Simulation summary

formula; space group; system; theory; vacuum work function [eV]; measured
titanium tantalum niobium carbide (Ti2TaNbC4); I-4m2, tetragonal; (100) surface; r²SCAN; 3.65; -
(211) bcc cesium surface; -; -; r2SCAN+rVV10; 1.98; Cs (Im-3m): work function = 1.93 eV (average value)
Ta6S; C2/c; (10-1) surface; r²SCAN; 3.82; -
NiZnAl2 intermetallic; Fm-3m, cubic; (311) surface, spin-unpolarized; r²SCAN; 4.42; -
yttrium nickel rhodium arsenide (Y3Ni2RhAs3); Cmcm, orthorhombic; (312) surface, spin-unpolarized; r²SCAN; 3.85; -
CaScHf3N5; C2/m; (11-2) surface; PBEsol; 2.14; -
ZrAs (zirconium monoarsenide); Cmcm, orthorhombic; (110) surface; r²SCAN; 4.76; -
(0001) Ge2Te3 surface; P-31m, trigonal; -; r2SCAN+rVV10; 5.07; -
HfRuIrIn intermetallic; F-43m, cubic; (100) surface; r²SCAN; 3.74; -
Fe3CoAl4 intermetallic; P4/mmm, tetragonal; (111) surface; r²SCAN; 4.12; -
Ti4Os5Ge; P21/m; (30-1) surface; r²SCAN; 4.70; -
Sc2WRe3 intermetallic; P63/mmc, hexagonal; (0001) surface; r²SCAN; 2.80; -